Calculated properties

Compound; Space group; System; Method; Result
zirconium tin selenide (Zr₂Sn₃Se₁₀); C2/m, No. 12; uniaxially strained by -0.8% along [010]; r²SCAN+D3(BJ); "distance from zirconium to the furthest atom in its first coordination sphere 2.784 Å; avg. transverse strain ε_T 0.197 %"
Pb2ZrTiO6; Pmm2; +0.75% biaxial strain in the (001) plane; PBEsol; "distance from zirconium to the furthest atom in its first coordination sphere 2.247 Å; strain perpendicular to the (001) plane -1.061 %"
ZrSeTe; C2/m; +0.8% uniaxial strain along [010]; r²SCAN+D3(BJ); "distance from zirconium to the furthest atom in its first coordination sphere 2.922 Å; avg. transverse strain ε_T -0.156 %"
intermetallic ScZr₂Au₃Al₃; Amm2, No. 38; (001) in-plane biaxial strain of +1%; r2SCAN; "distance from zirconium to the furthest atom in its first coordination sphere 3.564 Å; strain perpendicular to the (001) plane -0.926 %"
intermetallic Hf₂ZrCo; Cmc2₁, No. 36; uniaxially strained by -0.8% along [100]; r2SCAN; "distance from zirconium to the furthest atom in its first coordination sphere 2.556 Å; avg. transverse strain ε_T 0.260 %"
ordered NiZr₀.₅Ti₀.₅; C2/m, No. 12; P = 5 GPa; r2SCAN; "distance from zirconium to the furthest atom in its first coordination sphere 2.669 Å; volumetric strain -3.047 %"